Relaxed structures from a DFT study of these cases:
- a 2-atom Ag cluster on bare rutile TiO2(110)
- a single Ag adatom on bare rutile TiO2(110)
- a 3-atom Ag cluster on bare rutile TiO2(110)
- a 4-atom Ag cluster on bare rutile TiO2(110)
- a 5-atom Ag cluster on bare rutile TiO2(110)
- a 6-atom Ag cluster on bare rutile TiO2(110)

They can include metastable forms and reference structures, such as a clean host or a free molecule. Learned potentials proposed many of the starting structures, and made any amorphous part.

A slab (Ag6H12O78Ti36, net moment 1.4 μB), relaxed in r2SCAN+rVV10 with the first 54 atoms held:
132
Lattice="10.9719 0 0 3.3121 10.4601 0 0 0 28.6" pbc="T T F"
H 0.693 0.504 2
H 3.074 2.247 2
H 5.455 3.991 2
H 7.836 5.734 2
H 10.216 7.477 2
H 12.597 9.221 2
H 6.2 1.511 2.433
O 2.484 1.582 2.391
O 4.865 3.325 2.391
H 8.581 3.255 2.433
H 10.962 4.998 2.433
O 7.245 5.068 2.391
H 2.371 6.741 2.433
O 9.626 6.812 2.391
H 4.751 8.485 2.433
O 12.007 8.555 2.391
H 7.132 10.228 2.433
O 3.415 10.298 2.391
O 6.676 0.872 3.001
O 9.057 2.615 3.001
O 11.438 4.358 3.001
O 2.846 6.102 3.001
O 5.227 7.845 3.001
O 7.608 9.588 3.001
Ti 0 0 4.27
Ti 5.486 0 4.27
O 9.032 0.152 4.27
O 4.321 1.591 4.27
Ti 2.381 1.743 4.27
Ti 7.867 1.743 4.27
O 11.413 1.895 4.27
O 6.701 3.335 4.27
Ti 4.761 3.487 4.27
Ti 10.247 3.487 4.27
O 2.821 3.639 4.27
O 9.082 5.078 4.27
Ti 1.656 5.23 4.27
Ti 7.142 5.23 4.27
O 5.202 5.382 4.27
O 11.463 6.822 4.27
Ti 4.037 6.973 4.27
Ti 9.523 6.973 4.27
O 7.583 7.125 4.27
O 2.871 8.565 4.27
Ti 6.417 8.717 4.27
Ti 11.903 8.717 4.27
O 9.964 8.869 4.27
O 5.252 10.308 4.27
O 6.676 0.872 5.538
O 9.057 2.615 5.538
O 11.438 4.358 5.538
O 2.846 6.102 5.538
O 5.227 7.845 5.538
O 7.608 9.588 5.538
O 2.4 1.73 6.303
O 4.783 3.476 6.305
O 7.156 5.217 6.307
O 9.537 6.957 6.298
O 11.928 8.707 6.293
O 3.341 10.454 6.301
Ti 10.732 7.838 7.444
Ti 1.215 0.868 7.479
Ti 3.584 2.603 7.47
O 2.43 4.182 7.548
Ti 5.961 4.344 7.469
Ti 8.346 6.09 7.462
Ti 13.123 9.589 7.45
O 8.643 0.698 7.553
Ti 6.689 0.863 7.641
O 4.74 1.028 7.556
O 11.02 2.439 7.559
Ti 9.072 2.606 7.622
O 7.122 2.774 7.568
Ti 11.453 4.348 7.649
O 9.5 4.515 7.574
O 4.814 5.927 7.554
Ti 2.86 6.091 7.641
O 11.881 6.26 7.567
O 7.191 7.668 7.56
Ti 5.241 7.836 7.622
O 3.293 8.003 7.561
O 9.574 9.411 7.556
Ti 7.621 9.581 7.649
O 5.671 9.743 7.564
O 9.536 6.967 8.833
O 11.923 8.717 8.809
O 3.325 10.458 8.848
O 2.396 1.742 8.851
O 4.769 3.476 8.852
O 7.156 5.225 8.852
O 6.675 0.871 9.547
O 2.873 6.062 9.548
O 9.077 2.593 9.555
O 11.477 4.329 9.554
O 5.241 7.831 9.555
O 7.621 9.595 9.554
Ti 0.031 0.001 10.646
Ti 2.396 1.732 10.649
Ti 4.761 3.465 10.647
Ti 7.165 5.225 10.636
Ti 9.546 6.967 10.622
Ti 11.92 8.706 10.586
Ti 5.482 0.031 10.94
Ti 1.707 5.186 10.94
O 11.469 6.853 10.923
O 10.018 8.834 10.928
O 9.067 0.099 10.996
O 4.338 1.616 11.024
Ti 7.891 1.791 10.954
O 11.44 1.852 11.025
O 6.695 3.364 10.989
Ti 10.275 3.433 10.982
O 2.873 3.616 11.029
O 9.073 5.101 10.97
O 5.25 5.337 10.993
Ti 4.111 6.953 10.954
O 7.625 7.08 10.976
O 2.854 8.583 10.992
Ti 6.397 8.729 10.981
O 5.242 10.317 11.021
O 6.725 0.821 12.11
O 9.069 2.606 12.09
O 11.423 4.403 12.114
O 2.833 6.135 12.11
O 5.242 7.832 12.09
O 7.665 9.533 12.114
Ag 10.267 5.835 13.379
Ag 12.992 7.745 13.354
Ag 8.681 7.995 13.378
Ag 11.331 10.02 13.352
Ag 10.806 7.894 14.976
Ag 13.024 9.513 15.35

A slab (Ag6H12O78Ti36, net moment 0.3 μB), relaxed in PBEsol with the first 54 atoms held:
132
Lattice="10.9719 0 0 3.3121 10.4601 0 0 0 28.6" pbc="T T F"
H 0.693 0.504 2
H 3.074 2.247 2
H 5.455 3.991 2
H 7.836 5.734 2
H 10.216 7.477 2
H 12.597 9.221 2
H 6.2 1.511 2.433
O 2.484 1.582 2.391
O 4.865 3.325 2.391
H 8.581 3.255 2.433
H 10.962 4.998 2.433
O 7.245 5.068 2.391
H 2.371 6.741 2.433
O 9.626 6.812 2.391
H 4.751 8.485 2.433
O 12.007 8.555 2.391
H 7.132 10.228 2.433
O 3.415 10.298 2.391
O 6.676 0.872 3.001
O 9.057 2.615 3.001
O 11.438 4.358 3.001
O 2.846 6.102 3.001
O 5.227 7.845 3.001
O 7.608 9.588 3.001
Ti 0 0 4.27
Ti 5.486 0 4.27
O 9.032 0.152 4.27
O 4.321 1.591 4.27
Ti 2.381 1.743 4.27
Ti 7.867 1.743 4.27
O 11.413 1.895 4.27
O 6.701 3.335 4.27
Ti 4.761 3.487 4.27
Ti 10.247 3.487 4.27
O 2.821 3.639 4.27
O 9.082 5.078 4.27
Ti 1.656 5.23 4.27
Ti 7.142 5.23 4.27
O 5.202 5.382 4.27
O 11.463 6.822 4.27
Ti 4.037 6.973 4.27
Ti 9.523 6.973 4.27
O 7.583 7.125 4.27
O 2.871 8.565 4.27
Ti 6.417 8.717 4.27
Ti 11.903 8.717 4.27
O 9.964 8.869 4.27
O 5.252 10.308 4.27
O 6.676 0.872 5.538
O 9.057 2.615 5.538
O 11.438 4.358 5.538
O 2.846 6.102 5.538
O 5.227 7.845 5.538
O 7.608 9.588 5.538
O 2.396 1.724 6.302
O 4.782 3.474 6.296
O 7.166 5.226 6.302
O 9.546 6.969 6.313
O 11.922 8.706 6.318
O 3.326 10.442 6.313
O 8.643 0.696 7.547
Ti 1.219 0.849 7.465
O 11.022 2.439 7.543
Ti 3.599 2.588 7.452
Ti 5.982 4.339 7.452
Ti 8.365 6.073 7.466
Ti 10.739 7.826 7.471
Ti 13.126 9.561 7.471
Ti 6.698 0.85 7.635
O 4.741 1.025 7.581
Ti 9.079 2.588 7.611
O 7.123 2.772 7.569
O 2.429 4.184 7.555
Ti 11.461 4.34 7.613
O 9.502 4.517 7.557
O 4.811 5.931 7.567
Ti 2.866 6.086 7.634
O 11.881 6.26 7.562
O 7.189 7.672 7.565
O 3.291 8.004 7.571
O 9.573 9.412 7.555
O 5.675 9.744 7.579
Ti 5.252 7.828 7.663
Ti 7.629 9.562 7.658
O 2.377 1.72 8.833
O 4.774 3.48 8.796
O 7.173 5.238 8.832
O 9.542 6.971 8.861
O 11.917 8.709 8.872
O 3.32 10.447 8.861
O 9.096 2.592 9.538
O 11.435 4.362 9.539
O 6.725 0.823 9.555
O 2.834 6.132 9.554
O 5.228 7.866 9.579
O 7.645 9.549 9.578
Ti 2.406 1.723 10.63
Ti 4.773 3.475 10.582
Ti 7.142 5.225 10.629
Ti 9.531 6.974 10.645
Ti 3.325 10.436 10.645
Ti 11.914 8.706 10.656
O 4.318 1.601 10.841
O 6.704 3.349 10.827
O 2.843 3.596 10.834
O 5.229 5.344 10.847
Ti 7.877 1.695 10.944
Ti 10.242 3.461 10.895
Ti 12.603 5.229 10.941
O 9.063 0.101 11.026
O 11.427 1.833 10.991
O 9.091 5.113 10.984
O 11.456 6.844 11.018
Ti 4.009 6.966 10.959
O 7.64 7.102 10.999
O 2.852 8.572 11.039
Ti 6.41 8.689 11.024
O 10.006 8.833 11.047
O 5.217 10.303 10.992
Ti 8.812 10.414 10.957
O 6.621 0.974 12.11
O 9.052 2.639 12.089
O 11.46 4.303 12.09
O 2.917 5.967 12.109
O 5.287 7.708 12.134
O 7.561 9.692 12.133
Ag 1.398 2.649 13.339
Ag 8.13 4.282 13.342
Ag 3.636 1.236 13.379
Ag 3.615 4.106 13.449
Ag 5.893 5.694 13.379
Ag 5.912 2.826 13.452

A slab (Ag6H12O78Ti36, net moment 0.8 μB), relaxed in rev-vdW-DF2 with the first 54 atoms held:
132
Lattice="10.9719 0 0 3.3121 10.4601 0 0 0 28.6" pbc="T T F"
H 0.693 0.504 2
H 3.074 2.247 2
H 5.455 3.991 2
H 7.836 5.734 2
H 10.216 7.477 2
H 12.597 9.221 2
H 6.2 1.511 2.433
O 2.484 1.582 2.391
O 4.865 3.325 2.391
H 8.581 3.255 2.433
H 10.962 4.998 2.433
O 7.245 5.068 2.391
H 2.371 6.741 2.433
O 9.626 6.812 2.391
H 4.751 8.485 2.433
O 12.007 8.555 2.391
H 7.132 10.228 2.433
O 3.415 10.298 2.391
O 6.676 0.872 3.001
O 9.057 2.615 3.001
O 11.438 4.358 3.001
O 2.846 6.102 3.001
O 5.227 7.845 3.001
O 7.608 9.588 3.001
Ti 0 0 4.27
Ti 5.486 0 4.27
O 9.032 0.152 4.27
O 4.321 1.591 4.27
Ti 2.381 1.743 4.27
Ti 7.867 1.743 4.27
O 11.413 1.895 4.27
O 6.701 3.335 4.27
Ti 4.761 3.487 4.27
Ti 10.247 3.487 4.27
O 2.821 3.639 4.27
O 9.082 5.078 4.27
Ti 1.656 5.23 4.27
Ti 7.142 5.23 4.27
O 5.202 5.382 4.27
O 11.463 6.822 4.27
Ti 4.037 6.973 4.27
Ti 9.523 6.973 4.27
O 7.583 7.125 4.27
O 2.871 8.565 4.27
Ti 6.417 8.717 4.27
Ti 11.903 8.717 4.27
O 9.964 8.869 4.27
O 5.252 10.308 4.27
O 6.676 0.872 5.538
O 9.057 2.615 5.538
O 11.438 4.358 5.538
O 2.846 6.102 5.538
O 5.227 7.845 5.538
O 7.608 9.588 5.538
O 2.399 1.72 6.314
O 4.783 3.471 6.307
O 7.167 5.222 6.314
O 9.547 6.965 6.322
O 11.925 8.701 6.326
O 3.331 10.438 6.322
Ti 1.199 0.875 7.488
Ti 3.579 2.615 7.474
Ti 5.961 4.366 7.474
Ti 8.345 6.102 7.488
Ti 10.719 7.853 7.491
Ti 13.106 9.587 7.49
O 8.644 0.693 7.568
O 4.741 1.024 7.604
O 11.025 2.436 7.563
Ti 9.065 2.607 7.641
O 7.123 2.77 7.592
O 2.432 4.181 7.575
Ti 11.447 4.36 7.643
O 9.502 4.516 7.58
O 4.813 5.927 7.588
O 11.883 6.259 7.586
O 7.191 7.669 7.587
O 3.293 8.003 7.594
O 9.575 9.409 7.577
O 5.676 9.743 7.604
Ti 6.684 0.869 7.67
Ti 2.853 6.104 7.669
Ti 5.239 7.845 7.7
Ti 7.615 9.582 7.694
O 4.775 3.479 8.837
O 2.381 1.724 8.869
O 7.169 5.234 8.869
O 9.541 6.973 8.892
O 11.917 8.709 8.903
O 3.32 10.445 8.892
O 6.724 0.822 9.595
O 9.095 2.588 9.572
O 11.445 4.353 9.574
O 2.843 6.12 9.596
O 5.235 7.854 9.621
O 7.648 9.548 9.618
Ti 4.777 3.468 10.63
Ti 2.407 1.719 10.673
Ti 7.148 5.217 10.672
Ti 9.534 6.967 10.686
Ti 11.918 8.699 10.697
Ti 3.33 10.428 10.685
O 4.319 1.599 10.917
O 6.706 3.345 10.906
Ti 10.246 3.453 10.941
O 2.849 3.59 10.915
O 5.234 5.336 10.925
Ti 7.882 1.689 11.003
O 11.435 1.829 11.033
O 9.091 5.105 11.024
Ti 12.606 5.219 11.001
Ti 4.013 6.955 11.02
O 5.226 10.302 11.043
Ti 8.814 10.409 11.017
O 9.07 0.098 11.07
O 11.455 6.836 11.06
O 7.638 7.092 11.052
O 2.858 8.566 11.084
Ti 6.413 8.682 11.083
O 10.007 8.827 11.093
O 9.061 2.631 12.148
O 11.456 4.3 12.149
O 6.637 0.955 12.175
O 2.907 5.976 12.176
O 5.282 7.719 12.204
O 7.573 9.67 12.201
Ag 3.6 1.191 13.548
Ag 1.334 2.623 13.509
Ag 8.2 4.297 13.51
Ag 5.934 2.814 13.603
Ag 3.599 4.106 13.602
Ag 5.933 5.728 13.55

A slab (Ag6H12O78Ti36, net moment 0.7 μB), relaxed in PBEsol with the first 54 atoms held:
132
Lattice="10.9719 0 0 3.3121 10.4601 0 0 0 28.6" pbc="T T F"
H 0.693 0.504 2
H 3.074 2.247 2
H 5.455 3.991 2
H 7.836 5.734 2
H 10.216 7.477 2
H 12.597 9.221 2
H 6.2 1.511 2.433
O 2.484 1.582 2.391
O 4.865 3.325 2.391
H 8.581 3.255 2.433
H 10.962 4.998 2.433
O 7.245 5.068 2.391
H 2.371 6.741 2.433
O 9.626 6.812 2.391
H 4.751 8.485 2.433
O 12.007 8.555 2.391
H 7.132 10.228 2.433
O 3.415 10.298 2.391
O 6.676 0.872 3.001
O 9.057 2.615 3.001
O 11.438 4.358 3.001
O 2.846 6.102 3.001
O 5.227 7.845 3.001
O 7.608 9.588 3.001
Ti 0 0 4.27
Ti 5.486 0 4.27
O 9.032 0.152 4.27
O 4.321 1.591 4.27
Ti 2.381 1.743 4.27
Ti 7.867 1.743 4.27
O 11.413 1.895 4.27
O 6.701 3.335 4.27
Ti 4.761 3.487 4.27
Ti 10.247 3.487 4.27
O 2.821 3.639 4.27
O 9.082 5.078 4.27
Ti 1.656 5.23 4.27
Ti 7.142 5.23 4.27
O 5.202 5.382 4.27
O 11.463 6.822 4.27
Ti 4.037 6.973 4.27
Ti 9.523 6.973 4.27
O 7.583 7.125 4.27
O 2.871 8.565 4.27
Ti 6.417 8.717 4.27
Ti 11.903 8.717 4.27
O 9.964 8.869 4.27
O 5.252 10.308 4.27
O 6.676 0.872 5.538
O 9.057 2.615 5.538
O 11.438 4.358 5.538
O 2.846 6.102 5.538
O 5.227 7.845 5.538
O 7.608 9.588 5.538
O 2.401 1.729 6.315
O 4.783 3.473 6.314
O 7.16 5.213 6.311
O 9.538 6.954 6.302
O 11.927 8.704 6.297
O 3.343 10.453 6.308
Ti 13.114 9.581 7.45
Ti 1.21 0.865 7.475
Ti 3.589 2.607 7.469
O 2.432 4.179 7.548
Ti 5.97 4.35 7.468
Ti 8.35 6.092 7.467
Ti 10.728 7.835 7.45
O 8.642 0.696 7.554
Ti 6.688 0.863 7.636
O 4.739 1.028 7.561
O 11.022 2.437 7.559
Ti 9.071 2.603 7.625
O 7.123 2.772 7.571
Ti 11.452 4.347 7.631
O 9.502 4.511 7.574
O 4.813 5.925 7.557
Ti 2.861 6.09 7.637
O 11.883 6.257 7.566
O 7.19 7.668 7.56
Ti 5.24 7.834 7.626
O 3.294 8 7.567
O 9.573 9.411 7.553
Ti 7.621 9.579 7.63
O 5.672 9.742 7.573
O 9.535 6.965 8.833
O 11.925 8.715 8.811
O 2.397 1.738 8.865
O 4.774 3.477 8.864
O 7.153 5.221 8.855
O 3.326 10.453 8.853
O 6.668 0.872 9.552
O 9.073 2.593 9.561
O 11.48 4.331 9.555
O 2.871 6.056 9.552
O 5.24 7.828 9.561
O 7.623 9.598 9.555
Ti 2.392 1.73 10.65
Ti 4.783 3.475 10.648
Ti 7.162 5.222 10.638
Ti 9.546 6.966 10.625
Ti 11.924 8.705 10.592
Ti 3.329 10.449 10.639
Ti 5.47 0.025 10.912
Ti 1.7 5.173 10.914
O 11.47 6.85 10.91
O 10.019 8.833 10.915
O 9.08 0.105 10.983
O 4.315 1.611 11.023
Ti 7.892 1.773 10.97
O 11.462 1.854 11.015
O 6.686 3.35 11.005
Ti 10.26 3.439 10.974
O 2.864 3.593 11.028
O 9.068 5.093 10.97
O 5.238 5.328 11.01
Ti 4.099 6.955 10.97
O 7.618 7.073 10.976
O 2.867 8.591 10.977
Ti 6.399 8.714 10.974
O 5.252 10.334 11.008
O 6.728 0.797 12.11
O 9.071 2.605 12.087
O 11.414 4.409 12.108
O 2.814 6.142 12.11
O 5.245 7.831 12.087
O 7.673 9.519 12.108
Ag 10.285 5.845 13.344
Ag 8.7 8.005 13.343
Ag 12.783 7.599 13.356
Ag 11.13 9.859 13.354
Ag 10.702 7.814 15.078
Ag 12.907 9.427 15.296

A slab (Ag6H12O78Ti36, net moment 0.8 μB), relaxed in rev-vdW-DF2 with the first 54 atoms held:
132
Lattice="10.9719 0 0 3.3121 10.4601 0 0 0 28.6" pbc="T T F"
H 0.693 0.504 2
H 3.074 2.247 2
H 5.455 3.991 2
H 7.836 5.734 2
H 10.216 7.477 2
H 12.597 9.221 2
H 6.2 1.511 2.433
O 2.484 1.582 2.391
O 4.865 3.325 2.391
H 8.581 3.255 2.433
H 10.962 4.998 2.433
O 7.245 5.068 2.391
H 2.371 6.741 2.433
O 9.626 6.812 2.391
H 4.751 8.485 2.433
O 12.007 8.555 2.391
H 7.132 10.228 2.433
O 3.415 10.298 2.391
O 6.676 0.872 3.001
O 9.057 2.615 3.001
O 11.438 4.358 3.001
O 2.846 6.102 3.001
O 5.227 7.845 3.001
O 7.608 9.588 3.001
Ti 0 0 4.27
Ti 5.486 0 4.27
O 9.032 0.152 4.27
O 4.321 1.591 4.27
Ti 2.381 1.743 4.27
Ti 7.867 1.743 4.27
O 11.413 1.895 4.27
O 6.701 3.335 4.27
Ti 4.761 3.487 4.27
Ti 10.247 3.487 4.27
O 2.821 3.639 4.27
O 9.082 5.078 4.27
Ti 1.656 5.23 4.27
Ti 7.142 5.23 4.27
O 5.202 5.382 4.27
O 11.463 6.822 4.27
Ti 4.037 6.973 4.27
Ti 9.523 6.973 4.27
O 7.583 7.125 4.27
O 2.871 8.565 4.27
Ti 6.417 8.717 4.27
Ti 11.903 8.717 4.27
O 9.964 8.869 4.27
O 5.252 10.308 4.27
O 6.676 0.872 5.538
O 9.057 2.615 5.538
O 11.438 4.358 5.538
O 2.846 6.102 5.538
O 5.227 7.845 5.538
O 7.608 9.588 5.538
O 2.402 1.73 6.324
O 4.783 3.474 6.324
O 7.16 5.214 6.321
O 9.539 6.956 6.312
O 11.928 8.706 6.308
O 3.344 10.454 6.318
Ti 1.213 0.867 7.497
Ti 3.591 2.606 7.49
Ti 5.97 4.35 7.491
Ti 8.35 6.093 7.486
Ti 10.732 7.837 7.468
Ti 13.118 9.585 7.472
O 8.643 0.696 7.575
O 4.739 1.029 7.587
O 11.022 2.438 7.583
O 7.122 2.773 7.594
O 2.431 4.18 7.573
O 9.501 4.513 7.596
O 4.813 5.925 7.58
O 11.882 6.259 7.589
O 7.191 7.668 7.582
O 3.293 8.002 7.59
O 9.574 9.411 7.576
O 5.672 9.745 7.596
Ti 6.69 0.863 7.667
Ti 9.072 2.605 7.658
Ti 11.453 4.348 7.669
Ti 2.861 6.09 7.666
Ti 5.241 7.836 7.659
Ti 7.622 9.579 7.669
O 11.924 8.716 8.848
O 2.4 1.739 8.897
O 4.774 3.478 8.897
O 7.155 5.223 8.888
O 9.537 6.967 8.866
O 3.327 10.454 8.887
O 6.673 0.866 9.592
O 9.074 2.594 9.601
O 11.476 4.335 9.598
O 2.869 6.061 9.592
O 5.241 7.829 9.6
O 7.625 9.593 9.599
Ti 11.925 8.708 10.633
Ti 2.4 1.734 10.693
Ti 4.782 3.477 10.691
Ti 7.165 5.224 10.679
Ti 9.547 6.966 10.662
Ti 3.337 10.455 10.682
Ti 5.495 0.027 10.978
O 9.079 0.108 11.04
Ti 7.906 1.786 11.019
Ti 10.276 3.455 11.038
O 9.075 5.096 11.02
Ti 1.707 5.199 10.975
O 11.474 6.85 10.973
Ti 4.112 6.965 11.02
O 7.623 7.081 11.027
O 2.869 8.589 11.031
Ti 6.42 8.722 11.036
O 10.019 8.834 10.98
O 4.322 1.612 11.071
O 11.463 1.858 11.064
O 6.692 3.353 11.05
O 2.866 3.598 11.075
O 5.242 5.333 11.058
O 5.256 10.333 11.057
O 6.733 0.809 12.177
O 9.077 2.609 12.157
O 11.424 4.411 12.18
O 2.828 6.142 12.177
O 5.251 7.836 12.156
O 7.676 9.528 12.18
Ag 10.296 5.837 13.498
Ag 12.912 7.667 13.475
Ag 8.694 8.02 13.493
Ag 11.244 9.968 13.475
Ag 10.773 7.87 15.191
Ag 13.038 9.513 15.437
